DFT results

| crystal | symmetry | theory | remark | net magnetic moment μ [μ_B/atom] |
|---|---|---|---|---|
| RbZr2S4 | #11 | r²SCAN | - | 0.00 |
| BiIn15Se8S16 | #8 | HSEsol | - | 0.00 |
| Ca4Ag4Bi4Ge4(OH)3Se14Cl | #2 | r²SCAN+rVV10 | - | 0.00 |
| Ga2Ti3O8 | #164 | r²SCAN | - | 0.00 |
| V4O | #129 | r²SCAN | - | 0.00 |
| YNb3O6 | #189 | r²SCAN | - | 0.00 |
| GeN | #194 | r²SCAN+rVV10 | - | 0.00 |
| Ni5PdBe4Zn3 | #107 | r²SCAN | - | 0.00 |
| Hg3(BF4)AsS | #156 | r²SCAN+rVV10 | - | 0.00 |
| PdBi3 | #68 | r²SCAN | - | 0.00 |
| KTl3UO5 | #8 | r²SCAN | - | 0.00 |
| Mg7Zn2As2Te6 | #164 | r²SCAN+rVV10 | - | 0.00 |
| La3Al4 | #63 | r²SCAN | - | 0.00 |
| Ni2TaSi | #194 | PBEsol | - | 0.00 |
| MnIn14GeTe8Se16 | Cm | r²SCAN+rVV10 | the magnetic order is undecided | 0.12 |
| Ca3Mg2Ge2WO12 | #142 | r²SCAN | - | 0.00 |